Calculated properties

Ce1 P2(010) surface (#14) (6.2 Å film) was studied in PBEsol, where its spin polarization near the Fermi level equals 49.92 % and its largest single-site spin moment (m_max) equals 0.422 μB.